DFT results

Crystal	Space group	Theory	Calculated band gap [eV]
Ta4CoNi3Si4	Pmm2	DFT-r2SCAN	0.00